DFT results

rev-vdW-DF2//r2SCAN+rVV10 gives the reaction Mo(CO)6 → Mo(CO)5* + CO* at a full inhibitor layer of butanal (bound by butanal → C4H7O* + ½ H2; 5.6 per nm²) on pristine (100) surface of TiN (1.78 nm² cell) (remark: not checked against measurements) an adsorbed-product state energy with respect to the isolated reactants of 1.76 eV. transition-state theory on r2SCAN+rVV10 (no better than guessing on published processes) predicts that the initial uptake of bis(tert-butylimido)bis(dimethylamido)molybdenum with no inhibitor on wurtzite CoO(0001) with 5.7 bridging OH per nm² (a model of cobalt's native oxide) versus amorphous SiO2 with 4.1 OH per nm² (precursor at 10 Pa) (remark: this method missed its lab check on sticking probabilities; first steps on ideal surfaces, not a film's selectivity; one patch of a glass that a learned potential made; the slab has a lower form; this approach missed its lab check on selectivity; uptake on SiO2 may be too high) has an orders of magnitude in uptake-rate ratio, oxidized Co over SiO2, at 150 °C of 0.0, an orders of magnitude in uptake-rate ratio, oxidized Co over SiO2, at 250 °C of 0.0 and an orders of magnitude in uptake-rate ratio, oxidized Co over SiO2, at 350 °C of 0.0. transition-state theory on r2SCAN+rVV10 predicts that the reaction [C4H10Si]* + Ru(tmm)(CO)3 → [C4H10Si]Ru(tmm)(CO)2* + CO (Ru(tmm)(CO)3 = tricarbonyl(trimethylenemethane)ruthenium) at a full inhibitor layer of butylsilane (bound by SiH3(nBu) → SiC4H10* + H2; 6.3 per nm²) on Ru(0001) (clean surface) (1.57 nm² cell, gas at 10 Pa) (remark: not checked against measurements; from a constrained structure, not a true saddle; the final products' energy is unknown; the reference layer relaxed to a lower form; with estimated vibrations) has a log10 of the net rate per site in s⁻¹ at 150 °C, ignoring competing reactions of -110.6, a log10 of the net rate per site in s⁻¹ at 250 °C, ignoring competing reactions of -89.7 and a log10 of the net rate per site in s⁻¹ at 350 °C, ignoring competing reactions of -75.5. transition-state theory on rev-vdW-DF2//r2SCAN+rVV10 predicts that the reaction AlH3(NMe3) → AlH2(NMe3)* + H* (AlH3(NMe3) = trihydrido(trimethylamine)aluminium) at a full inhibitor layer of butanethiol (bound by BuSH → C4H9S* + ½ H2; 6.1 per nm²) on Cu(111) (clean surface) (1.48 nm² cell, gas at 10 Pa) (remark: not checked against measurements; a surface atom is drawn up, over an unknown barrier; from a constrained structure, not a true saddle; with estimated vibrations) has a log10[k(250 °C)/s⁻¹] for the adsorbed precursor state reacting of -19.4.